{"compound": "BeMgSnSiP4", "space_group": "I-4", "method": "HISS", "computed band gap [eV]": 2.1}
{"compound": "YCoF6", "space_group": "R-3", "system": "on the lattice of InCoF6", "method": "PBEsol+DMFT", "largest persistent d-electron local moment in the paramagnet [μ_B]": 3.810, "largest unscreened (instantaneous) d-shell local moment [μ_B]": 3.832}
{"compound": "CaYSe2", "space_group": "R-3m", "method": "rVV10", "mean atomic volume [Å3/atom]": 25}
{"compound": "Ir3Ru", "space_group": "Pm-3m", "method": "LDA", "mean atomic volume [Å3/atom]": 14}